We ran HSE06 on trigonal Rb3LuAs2O6 [#164] and found that its computed direct gap Eg^dir is 4.82 eV, its density is 5.03 g/cc and its E_hull (compound itself excluded from the hull) is -21 meV atom⁻¹. When rhombohedral Na2SeI6 [#148] is calculated with HSE06, the computed direct gap Eg^dir is 2.40 eV. When hexagonal CaZrSe2 [#194] is calculated with HSE06, the computed direct gap Eg^dir is 0.97 eV, the density is 5.35 g/cc and the E_hull (compound itself excluded from the hull) is 187 meV atom⁻¹. We ran HSE06 on LiF [R3m] and found that its computed direct gap Eg^dir is 10.87 eV, its density is 2.65 g/cc and its E_hull (compound itself excluded from the hull) is 26 meV atom⁻¹. Experimentally, LiF (NaCl structure, Fm-3m) has a band gap of 13.6 eV. Experimentally, LiF (cubic, Fm-3m) has a density of 2.635 g/cm³ (293 K). We ran HSE06 on orthorhombic Pt3Br2Cl4 [#71] and found that its computed direct gap Eg^dir is 2.26 eV. When tetragonal Sr11Os4O24 [#88] is calculated with r2SCAN+rVV10, the computed direct gap Eg^dir is 0.21 eV. We ran HSE06 on BeCr2Se4 [Fd-3m] and found that its computed direct gap Eg^dir is 1.80 eV. When tetragonal NaLaVO4 [#129] is calculated with r2SCANh, the computed direct gap Eg^dir is 2.34 eV and the density is 5.17 g/cc. We ran HSE06 on orthorhombic RaBa2Sb2 [#62] and found that its computed direct gap Eg^dir is 0.84 eV. When Zr2OSe3 [R-3m] is calculated with HSE06, the computed direct gap Eg^dir is 1.62 eV. We ran r2SCAN on tetragonal Zr3Pt4Sb4 [#121] and found that its computed direct gap Eg^dir is 1.61 eV. We ran HSE06 on orthorhombic barium nickel tetrafluoride [#36] and found that its computed direct gap Eg^dir is 6.18 eV. We ran HSE06 on monoclinic Cs2SrCaBi2 [#11] and found that its computed direct gap Eg^dir is 1.61 eV. We ran HSE06 on cubic magnesium polonide [#216] and found that its computed direct gap Eg^dir is 1.88 eV. We ran r2SCANh on SrI2 [Fm-3m] and found that its computed direct gap Eg^dir is 4.15 eV, its computed band-gap energy (incl. SOC) is 4.11 eV, its density is 4.37 g/cc and its E_hull (compound itself excluded from the hull) is 53 meV atom⁻¹. As measured, SrI2 (Pbca) has a density of 4549 kg/m³ (298 K). When KB(OH)4 [I4cm] is calculated with r2SCAN+rVV10, the computed direct gap Eg^dir is 5.61 eV. We ran r2SCAN on monoclinic BiNiReO6 [#4] and found that its computed direct gap Eg^dir is 1.81 eV. When Cs3NaTe [Cmc21] is calculated with PBE, the computed direct gap Eg^dir is 0.61 eV. When rhombohedral Na3O(N3) [#166] is calculated with r2SCANh, the computed direct gap Eg^dir is 3.73 eV, the density is 2.16 g/cc and the E_hull (compound itself excluded from the hull) is 53 meV atom⁻¹. We ran HSE06 on tetragonal Cu2ZnCl4 [#121] and found that its computed direct gap Eg^dir is 3.19 eV. We ran r2SCAN+U on forsterite (dimagnesium silicate) (non-spin-polarized) and found that its computed direct gap Eg^dir is 5.66 eV. Measurements on Mg2SiO4 (forsterite, Pnma) find a band gap of 8.8 eV. When rhombohedral ordered Hf1.5Zr1.5N4 [#146] is calculated with HSE06, the computed direct gap Eg^dir is 1.73 eV. We ran r2SCAN+rVV10 on CsTlPb2F6 [Pmc21] and found that its computed direct gap Eg^dir is 3.76 eV. We ran HSE06 on monoclinic Zn2InCr3O8 [#5] and found that its computed direct gap Eg^dir is 4.25 eV. When MgAl2Se4 [I-4] is calculated with HSEsol, the computed direct gap Eg^dir is 3.69 eV, the density is 3.72 g/cc and the E_hull (compound itself excluded from the hull) is 11 meV atom⁻¹. When CsBaCl3 [I4/mcm] is calculated with r2SCAN0, the computed direct gap Eg^dir is 7.30 eV, the density is 3.12 g/cc and the E_hull (compound itself excluded from the hull) is 55 meV atom⁻¹. We ran HSEsol on rhombohedral CsLaS2 [#166] and found that its computed direct gap Eg^dir is 3.41 eV, its density is 4.41 g/cc and its E_hull (compound itself excluded from the hull) is -123 meV atom⁻¹. When monoclinic Cs3CuBr2F3 [#10] is calculated with r2SCAN, the computed direct gap Eg^dir is 1.23 eV. We ran HSE06 on orthorhombic KAuS [#63] and found that its computed direct gap Eg^dir is 3.25 eV. When orthorhombic Ba5Bi2O9(O2) [#38] is calculated with HSE06, the computed direct gap Eg^dir is 2.74 eV. We ran HSE06 on tetragonal RbSrBi [#129] and found that its computed direct gap Eg^dir is 1.33 eV. When tetragonal Mg4Mn2TiO8 [#139] is calculated with HSE06, the computed direct gap Eg^dir is 3.25 eV and the density is 4.04 g/cc.